Compound & Theory & Electronic density of states near the Fermi level (within about 0.2 eV) [states/eV per atom] & Mean carrier speed at the Fermi energy [10⁵ m/s] & Elastic tensor component C$_{11}$ [GPa] & Elastic tensor component C$_{12}$ [GPa] & Elastic tensor component C$_{44}$ [GPa] \\
\hline
bcc In & DFT (PBEsol) & 0.471 & 14.88 & 41.72 & 44.97 & 10.71 \\